Computed values

tetragonal Sc<sub>3</sub>Ir<sub>4</sub>Hg<sub>2</sub> (I4/mmm, #139), (001)-oriented surface | DFT (r2SCAN) (remark: on (001), nearest to Hg) | energy barrier for dissociating gaseous H<sub>2</sub> on the surface (r²SCAN): 1.52 eV | r2SCAN transition-state energy for H<sub>2</sub> dissociation: 1.52 eV | r2SCAN final-state (FS) energy of H<sub>2</sub> split into neighbouring adsorbates: 1.36 eV